DFT results

Compound & Space group & Functional & E$_{form}$ [eV per atom] \\
\hline
MnPt$_{3}$Al & C2/c & r2SCAN & -0.78 \\
CoFeAlO$_{4}$ & P4$_{1}$ & r²SCAN+U & -2.20 \\
Ni$_{2}$IrSi & Fmmm & r2SCAN & -0.42 \\
La$_{12}$Cu$_{5}$Ga & Immm & r2SCAN & -0.13 \\